According to PBE+D3(BJ), a two-dimensional crystal of HfZrVSe6 (#156) (2 layers) has a cleavage energy of 0.42 J/m2. According to PBE+D3(BJ), a two-dimensional crystal of ScSbSe2Te (#160) (3 layers) has a cleavage energy of 0.60 J/m2.